Simulation summary

formula & case & theory & remark & C_Q (e²qQ/h) of ¹⁷O [MHz] \\
\hline
amorphous InGaZnO4 & O atom (bonded to 2 In, 1 Ga and 1 Zn; 3.64 Å from the defect) at interstitial H (charge -1; as a hydroxyl; nearest metals Zn at 2.5 Å, Zn at 2.6 Å, In at 2.6 Å, In at 2.8 Å and Ga at 2.9 Å) & HSE06 on r2SCAN geometries & such values missed their lab check; a learned potential made the glass; metals trap two of the electrons, and in HSE06 such forms are almost never as stable as charge +1; includes a lasting rearrangement of the glass & -3.40 \\